Simulation summary

When Sr2Ir3PtGa4 (P-4m2) is calculated with r²SCAN, the field gradient Vzz (Pt) is 27.3 ×10²¹ V/m² and the field gradient's asymmetry (Pt) is 0.00.
We ran r²SCAN on Na3Ca2AuO6 (C2/m) and found that its quadrupole coupling size (Au) is 37.5 MHz and its highest NQR line (Au) is 18.9 MHz.
When Ti2Co2Sn (R-3m) is calculated with r2SCAN+SOC, the orbital moments (spins along c, Ti) is -0.015 μB and the orbital moments (spins along a, Ti) is -0.012 μB.
We ran r2SCAN+rVV10 on Ba6N3Br2Cl (P-3m1) and found that its energy above hull is 5 meV/atom.
When the 197Au nuclear gamma resonance (NGR) spectrum of Ti2Ir2Au (P4/mbm) is calculated with r²SCAN, the quadrupole splitting (Au) is 1.87 mm/s, the field gradient Vzz (Au) is 17.6 ×10²¹ V/m² and the field gradient's asymmetry (Au) is 0.00.
When Ba2YCr3O7 (Pmmm) is calculated with r2SCAN+U shifted to the HSE06 gap, the direct absorption at 589 nm is 13 per μm.
We ran r2SCAN+rVV10 on CdZnTe2 (Cm) and found that its rms displacement at 298 K (Te, a) is 0.120 Å, its rms displacement at 298 K (Te, b) is 0.124 Å and its rms displacement at 298 K (Te, c) is 0.122 Å.
We ran r2SCAN+rVV10 on Ba2CuGa (Cm) and found that its nearest neighbours (Cu–Ga) is 2.57 Å and its nearest neighbours (Ba–Cu) is 3.33 Å.
We ran r2SCAN+SOC on Sc2VPd9 (P4/mmm) and found that its magnetic anisotropy constant is -0.16 MJ/m³ and its magnetic anisotropy energy is -0.19 meV per magnetic atom.
When P on Si's site in Mg2SiO4 (P-3m1) (in the growth that favours it most) is calculated with r2SCAN with HSE06 band edges, the formation energy with Fermi level in mid gap is -0.08 eV.
We ran r2SCAN+rVV10 on BaSr3Ir (Pmn2_1) and found that its quadrupole coupling size (Ir) is 229 MHz and its highest NQR line (Ir) is 116 MHz.
When Fe2Rh5Sn (Pbam) is calculated with r2SCAN+SOC, the orbital moments (spins along a, Fe) is 0.065 μB.
When the (20-1) surface of bismuth tetroxide (C2/c) (terminated by a half-occupied layer of Bi, with 2 O beneath, from the bulk band edges) is calculated with r²SCAN, the surface ionization energy is 5.48 eV.
We ran r²SCAN on Ti0.55Zr0.14Y0.12N0.19 glass (remark: a learned potential made the glass; the density missed its lab check) and found that its Young's modulus is 92.805 GPa, its mean coordination by solid-angle shells is 11.083 and its mean bond length by solid-angle shells is 2.883 Å.
We ran r²SCAN on a neutral Si monovacancy in Ag2ZnSiO4 (I-4) (in the silicon-rich limit) (remark: ends as Ag on Si's site, 4.1 Å from a vacancy of Ag) and found that its change of net moment is 2 μB.
We ran r²SCAN on the 193Ir nuclear gamma resonance (NGR) spectrum of Ru5Ir (Cm) and found that its quadrupole splitting (Ir) is -0.32 mm/s, its field gradient Vzz (Ir) is -2.07 ×10²¹ V/m² and its field gradient's asymmetry (Ir) is 0.12.